Formula	Space group	Method	Remark	Result
Co3Se8	R-3, #148	r2SCAN	-	mean combined spin moment of each Co atom and the polarization it induces 0.33 Bohr magnetons
AlCoF5	C2/m, #12	r2SCAN+U	-	mean combined spin moment of each Co atom and the polarization it induces 3 Bohr magnetons
ZnMnSnO4	P4122	r2SCAN+U	-	mean combined spin moment of each Mn atom and the polarization it induces 5 Bohr magnetons
BaCoTeO6	C2	r2SCAN+U	-	mean combined spin moment of each Co atom and the polarization it induces 1 Bohr magnetons
Mn2EuP2	P-3m1, #164	r2SCAN+U	-	mean combined spin moment of each Eu atom and the polarization it induces 6.99 Bohr magnetons; mean combined spin moment of each Mn atom and the polarization it induces 4.4 Bohr magnetons
RuVP	P-62m, #189	r2SCAN	With all its spins parallel, the crystal lies 32 meV per spin above this order in r2SCAN, which is far less than in the model. So its spins don't follow the model, and none of these values can be relied on	mean combined spin moment of each V atom and the polarization it induces 1.79 Bohr magnetons
Ti2VAl	Cmcm	r2SCAN	-	mean combined spin moment of each V atom and the polarization it induces 1.88 Bohr magnetons
Cu2KH3Se2O10	C2/m, #12	r2SCAN+U	-	mean combined spin moment of each Cu atom and the polarization it induces 1 Bohr magnetons
MgMn5FeO12	P1	r2SCAN+U+rVV10	-	mean combined spin moment of each Fe atom and the polarization it induces 5 Bohr magnetons
MoSi2O6	C2/c	r2SCAN+U	-	mean combined spin moment of each Mo atom and the polarization it induces 2 Bohr magnetons
C26H28CoN2O10	P-1, #2	r2SCAN+rVV10	-	mean combined spin moment of each Co atom and the polarization it induces 3 Bohr magnetons
GdBrF2	R-3m, #166	r2SCAN+rVV10	-	mean combined spin moment of each Gd atom and the polarization it induces 7 Bohr magnetons